PET-OMat-S (machine-learned potential) run on Nb6TiPt (space group Pm-3) (remark: without LO-TO splitting) finished: highest phonon wavenumber at q = 0 (without LO–TO splitting) = 253 1/cm
r2SCAN+rVV10 run on GeSe2 (space group Pa-3), on the lattice of PbSe2 finished: calculated band gap = 0.54 eV [experiment: unstrained GeSe2 (amorphous): optical gap = 2.25 eV]
DFT-LDA run on Co2CuAl5 (space group Pm) finished: density of electronic states g(E) within roughly 0.2 eV on either side of the Fermi level = 0.378 states/eV per atom
r2SCAN+D3(BJ)+SOC run on In2Ga2AlN5 (space group R3m) finished: formation energy from the elements = -0.56 eV atom⁻¹
rVV10 run on VReS3Te (space group P3m1), on the lattice of MoReS3Te finished: density of electronic states g(E) within roughly 0.2 eV on either side of the Fermi level = 0.760 states/eV per atom, spin polarization near the Fermi level = -24.76 %, highest spin magnetic moment among all atomic sites = 0.637 μ_B
DFT-LDA run on PdAl6Ge2 (space group P-62m) finished: density of electronic states g(E) within roughly 0.2 eV on either side of the Fermi level = 0.303 states/eV per atom
DFT (r2SCAN) run on BaGa2 (space group Fd-3m) finished: formation energy from the elements = -0.42 eV atom⁻¹
DFT (r2SCAN) run on Ga2Al2B3As7 (space group I-4m2) finished: cell length a = 3.707 angstrom, c-axis length = 38.07 angstrom, D_calc = 4.763 g/cm3, nearest-neighbor distance averaged over all atoms = 2.254 angstrom
DFT (PBEsol) run on SrCu2SiAs (space group I4mm) finished: single-crystal elastic constant C33 = 155.0 GPa, single-crystal elastic constant C44 = 64.73 GPa, Drude ħω_p (rms average over x, y and z) = 4.519 eV, Drude ħω_p (ab-plane component) = 4.752 eV, unscreened plasma frequency along c = 4.011 eV, product of resistivity and electron mean free path, averaged over directions = 18.41 10⁻¹⁶ Ω m²
hybrid DFT (HSE06) run on YBaCuFeO5 (space group P4mm), +2% uniaxial strain along [001], other dimensions held (remark: not the ground state) finished: net magnetization = 0.67 μ_B/atom
MACE-MPA-0 (machine-learned potential) run on CuHg2InTe4 (space group Cm), +2.4% biaxial strain in the (010) plane finished: strain energy E_s = 7.287 meV per atom, mean in-plane stress (negative in compression) = 1.422 GPa
AM05 run on w-BN (space group P63mc), +2.4% uniaxial strain along [11-20] finished: calculated band gap = 5.04 eV [experiment: unstrained BN (hexagonal, P63/mmc): band gap = 5.97 eV (bulk)]